First-principles data

TiNbAlC (P-6m2), +1% biaxial strain in the (0001) plane, other dimensions held by DFT (PBE) → electronic DOS in a window of about ±0.2 eV centered on the Fermi energy 0.358 states/eV per atom